Calculated properties

the gas-phase protolysis HfF4 + CH3CH2OH → Hf(CH3CH2O)F3 + HF | r2SCAN-D4//ωB97X-D3(BJ) (remark: the same calculation in ωB97M-V missed its lab check on transition metals' reaction enthalpies) | reaction enthalpy at 298 K 32.5 kJ/mol
the gas-phase insertion RuF5 + SiF2 → Ru(SiF3)F4 | r2SCAN-D4//ωB97X-D3(BJ) (remark: the same calculation in ωB97M-V missed its lab check on transition metals' reaction enthalpies; a species has a lower, rearranged form) | reaction enthalpy at 298 K -405.6 kJ/mol
gas-phase protonolysis Al(CH$_3$CH(CH$_3$)O)(CH$_3$)$_2$ + PH$_3$ → Al(CH$_3$CH(CH$_3$)O)(CH$_3$)(PH$_2$) + CH$_4$ | PW6B95-D3(BJ)//ωB97X-D3(BJ) | reaction enthalpy at 298 K -51.7 kJ/mol
gas-phase reaction CF2C(OH)CHC(CF3)OH → CF3C(O)CHC(CF2)OH + H | ωB97M(2)//PBE0-D3(BJ) (remark: not checked against measurements) | reaction enthalpy at 298 K 295.9 kJ/mol